First-principles data

[HSE06 on r²SCAN+rVV10 geometries] the 180° domain wall on (31-40) in wurtzite LiI, an IDB* with a kink every 3½ cells, whose step moves those kinks (remark: not checked against measurements; small changes of the gap are unreliable): calculated band gap Eg (of a single domain, on the supercell's k-mesh) = 5.41 eV, calculated band gap Eg (with the walls, on the supercell's k-mesh) = 5.38 eV, valence-band offset relative to a single domain = 0.03 eV, conduction band edge relative to a single domain's = 0.00 eV
[HSE06 on r²SCAN+rVV10 geometries] a 3-layer stack of MoSe2 in AbA BcB AbA stacking, sites lettered from the bottom, anions in capitals (remark: not checked against measurements): calculated band gap Eg = 1.62 eV
[r²SCAN+rVV10] 180° (010) wall between ferroelectric domains of Pca21 orthorhombic ZrO2, tetragonal pattern retained, polar layers in registry, -2% biaxial strain perpendicular to the polar axis (remark: not checked against measurements): calculated band gap Eg (of a single domain, on the supercell's k-mesh) = 4.38 eV, calculated band gap Eg (with the walls, on the supercell's k-mesh) = 4.34 eV, valence-band offset relative to a single domain = 0.07 eV, conduction band edge relative to a single domain's = 0.03 eV
[HSE06 on r²SCAN+rVV10 geometries] polar orthorhombic (Pca21) Hf0.5Zr0.5O2 with Lu on 12.5% of the cation sites and compensating vacancies on 3.12% of the O sites, stress-free, one quasi-random Hf14Zr14Lu4O62 cell, lowest unconstrained path found for polarization reversal in 32 formula units: calculated band gap Eg (at the transition state) = 5.37 eV